monoclinic AlIn2AsP2 in C2, No. 5; r2SCAN+rVV10; density: 4.46 g cm⁻³; E_compound − E_competing phases: 34 meV atom⁻¹; cohesive energy per atom: 3.65 eV per atom
tetragonal AlPtMn2 in I4/mmm, No. 139; r2SCAN meta-GGA; density: 9.60 g cm⁻³; E_compound − E_competing phases: 12 meV atom⁻¹; cohesive energy per atom: 4.55 eV per atom; Fermi-level density of states: 0.55 per eV per atom
trigonal SnLa2BaTe2 in P-3m1, No. 164; r2SCAN meta-GGA; density: 5.72 g cm⁻³; E_compound − E_competing phases: 25 meV atom⁻¹; cohesive energy per atom: 4.59 eV per atom; Fermi-level density of states: 0.05 per eV per atom
Fe2ZrS7 in Cm; r2SCAN+rVV10; density: 3.50 g cm⁻³; E_compound − E_competing phases: 222 meV atom⁻¹; cohesive energy per atom: 4.43 eV per atom; Fermi-level density of states: 0.30 per eV per atom